Computed values

monoclinic CoB2O4(100) slab in C2/c, #15, top layer B, then 2 O by r2SCAN+U -> change in distance of the outermost B atoms from the slab midplane on relaxation -0.28 angstrom
orthorhombic LaPdIn4(112) slab in Cmcm, #63, top layer In, then Pd by r²SCAN -> change in distance of the outermost In atoms from the slab midplane on relaxation -0.03 angstrom
AgSiTeO6 in C2/c, (110) surface, ending in Si over 2 O (out of TeO2), O, O, Te (out of TeO2) and Ag2O4 by r²SCAN -> change in distance of the outermost Si atoms from the slab midplane on relaxation -0.59 angstrom
YIr2Si2 in P4/nmm, (101) surface, ending in half a plane of Y over IrSi by r²SCAN -> change in distance of the outermost Y atoms from the slab midplane on relaxation -0.32 angstrom
hexagonal Ba(BF4)3(10-11) slab in P63/m, #176, top layer half a layer of F, then half a layer of F, F (out of BF), B (out of BF), half a layer of F, B, half a layer of F and 3 F by r²SCAN (remark: The work function lies outside the usual range, so it may be wrong) -> change in distance of the outermost F atoms from the slab midplane on relaxation -0.41 angstrom
orthorhombic TaNiB2(100) slab in Pnma, #62, top layer half a layer of Ni, then Ta by r²SCAN -> change in distance of the outermost Ni atoms from the slab midplane on relaxation -0.05 angstrom
Y2PTe in P63/mmc, (10-10) surface, ending in Te (out of Y2Te) over 2 Y (out of Y2Te) and 2 P by r2SCAN+rVV10 -> change in distance of the outermost Te atoms from the slab midplane on relaxation 0.08 angstrom
rhombohedral GdTi6Sn4(01-12) slab in R-3m, #166, top layer Sn, then 2 Ti by r²SCAN -> change in distance of the outermost Sn atoms from the slab midplane on relaxation -0.03 angstrom
tetragonal MgGa2SnAs4(101) slab in I-42m, #121, top layer half a layer of Mg, then As by r2SCAN+rVV10 -> change in distance of the outermost Mg atoms from the slab midplane on relaxation -0.63 angstrom
vacancy-ordered double perovskite Cs2PtCl6 in Fm-3m, (110) surface, ending in 2 Cl over Cs2PtCl2 by r2SCAN+rVV10 -> change in distance of the outermost Cl atoms from the slab midplane on relaxation -0.04 angstrom
monoclinic Sr3Pt4Si2(010) slab in C2/m, #12, top layer Sr3Pt4Si2, then Sr3Pt4Si2 by r²SCAN -> change in distance of the outermost Sr atoms from the slab midplane on relaxation 0.04 angstrom, change in distance of the outermost Pt atoms from the slab midplane on relaxation -0.17 angstrom, change in distance of the outermost Si atoms from the slab midplane on relaxation -0.04 angstrom
orthorhombic SrMg4Ga2(131) slab in Cmmm, #65, top layer Ga, then 2 Mg by r²SCAN -> change in distance of the outermost Ga atoms from the slab midplane on relaxation -0.18 angstrom
monoclinic Sc6GeTe3Se2(010) slab in C2/m, #12, top layer Sc2TeSe, then Sc2GeTe by r²SCAN -> change in distance of the outermost Sc atoms from the slab midplane on relaxation -0.23 angstrom, change in distance of the outermost Se atoms from the slab midplane on relaxation 0.04 angstrom, change in distance of the outermost Te atoms from the slab midplane on relaxation 0.21 angstrom
tetragonal BaRh2P2(001) slab in I4/mmm, #139, top layer half a layer of Ba, then P by r²SCAN -> change in distance of the outermost Ba atoms from the slab midplane on relaxation -0.37 angstrom
LiTaO3 in Pnma, (011) surface, ending in half a plane of O over half a plane of Li, half a plane of O and TaO by r²SCAN -> change in distance of the outermost O atoms from the slab midplane on relaxation -0.17 angstrom
NiAs-type LaI(10-10) slab, top layer I, then 2 La by r2SCAN+rVV10 -> change in distance of the outermost I atoms from the slab midplane on relaxation 0.12 angstrom